First-principles data

| compound | system | method | remark | e²qQ/h for ¹⁷O [MHz] |
|---|---|---|---|---|
| m-HfO2 | complex formed by hafnium-site tungsten and an oxygen interstitial (W_Hf–O_i), charge -1, spin 1/2, about C1 symmetry, nucleus: O with 1 W at 2.05 Å, 2 Hf at 2.06 to 2.09 Å and 1 O at 2.33 Å, 2.05 Å from the atom with the most spin | PBEsol on HSE06 geometries | the sign means little, as η is near 1 | 3.30 |